{"formula": "Hf", "sg": "P63/mmc", "case": "Pd migration by the vacancy mechanism, on Hf's site, paired with a vacancy of Hf", "xc": "DFT (r2SCAN)", "local magnetic moment on Pd in the most stable configuration [μB]": 0.02, "defect-induced volume change upon relaxation, lowest-energy state [Å³]": -18.1, "d_min(Pd-Hf) in the lowest-energy configuration [Å]": 2.97}